## Hf$_3$RhCo$_2$(110) (P4/mmm), film thickness 8.9 Å
PBEsol results
surface energy per unit area: 1.79 J m⁻²

## Ti6Pb2O (P-3m1), (10-10) surface, 5.1 Å film
LDA results
remark: doubtful: it includes the strain energy of another functional's geometry
surface energy per unit area: 1.62 J m⁻²

## Sc$_2$Pd$_2$Sn(100) (P4/mbm), film thickness 3.7 Å
PET-OMAD-S (machine-learned potential) results
surface energy per unit area: 1.44 J m⁻²

## Sc$_3$VRu$_4$(110) (P4/mmm), film thickness 8.8 Å
PBEsol results
surface energy per unit area: 2.24 J m⁻²

## Rb$_2$MgHF$_3$(100) (Immm), film thickness 10.1 Å
r2SCAN results
surface energy per unit area: 0.41 J m⁻²

## Pb3CdS4 (Imm2), (100) surface, 6.1 Å film
HSE12+SOC results
remark: doubtful: it includes the strain energy of another functional's geometry
surface energy per unit area: 0.50 J m⁻²

## Cu$_7$Al$_3$(110) (C2/m), film thickness 14.3 Å
PBEsol results
remark: doubtful: the cells may differ in a second way, such as a distortion that only some of them made, so their differences needn't come from the stated change
surface energy per unit area: 1.82 J m⁻²

## ScZr$_2$Au$_6$(010) (C2/m), film thickness 23.0 Å
r2SCAN results
surface energy per unit area: 1.03 J m⁻²

## Hf$_2$Si(10$\bar{1}$0) (P$\bar{6}$2m), film thickness 18.8 Å
PBEsol results
surface energy per unit area: 2.36 J m⁻²

## RuAl2 (Fddd), (001) surface, 6.6 Å film
r2SCAN results
surface energy per unit area: 2.06 J m⁻²

## ThCuAsO(100) (P4/nmm), film thickness 5.9 Å
MACE-MPA-0 (machine-learned potential) results
surface energy per unit area: 1.23 J m⁻²

## InGaNSb(100) (Pmn2$_1$), film thickness 7.6 Å
r2SCAN+SOC results
surface energy per unit area: 0.33 J m⁻²

## TiPtGe2 (Pmc21), (010) surface, 6.4 Å film
r2SCAN+rVV10 results
remark: doubtful: it includes the strain energy of another functional's geometry
surface energy per unit area: 1.65 J m⁻²

## MgY$_2$S$_3$(11$\bar{2}$0) (P$\bar{3}$m1), film thickness 7.6 Å
PBEsol results
surface energy per unit area: 1.15 J m⁻²

## atokite (Pd$_3$Sn), (311) surface, film thickness 7.2 Å
PET-OMat-S+D3(BJ) (machine-learned potential) results
surface energy per unit area: 2.02 J m⁻²

## ScIn$_3$AlN$_5$(100) (Imm2), film thickness 6.9 Å
r2SCAN results
surface energy per unit area: 1.53 J m⁻²

## CoAl6Ge2 (P-62m), (10-10) surface, 17.2 Å film
SOGGA results
remark: doubtful: it includes the strain energy of another functional's geometry
surface energy per unit area: 1.02 J m⁻²

## ScZr$_3$Cu$_4$(110) (P4/mmm), film thickness 9.1 Å
r2SCAN results
surface energy per unit area: 1.55 J m⁻²

## Ca$_3$Ag$_2$(101) (P4/mbm), film thickness 11.4 Å
r2SCAN results
surface energy per unit area: 0.74 J m⁻²

## La4Sc (I4/mmm), (101) surface, 7.2 Å film
PBEsol results
surface energy per unit area: 1.00 J m⁻²

## ReAl$_{12}$(001) (Im$\bar{3}$), film thickness 11.2 Å
HSE12s results
remark: doubtful: it includes the strain energy of another functional's geometry
surface energy per unit area: 1.35 J m⁻²

## TlSe-type InGaSe2 (I4/mcm), (100) surface, 4.1 Å film
r2SCAN results
surface energy per unit area: 0.30 J m⁻²

## RhAg$_8$(110) (I4/mmm), film thickness 12.0 Å
PBEsol results
surface energy per unit area: 1.12 J m⁻²

## RuIr (P-6m2), (11-20) surface, 6.8 Å film
GAM results
remark: doubtful: it includes the strain energy of another functional's geometry
surface energy per unit area: 3.36 J m⁻²